DFT results

Compound & Symmetry & Theory & Average nearest-neighbor distance around Pt (CN = 10) [Å] & Average nearest-neighbor distance around Ir (CN = 10) [Å] \\
\hline
monoclinic Ni$_4$PtIrCo$_2$Si$_8$ & Pm, no. 6 & PBE & 2.590 & 2.570 \\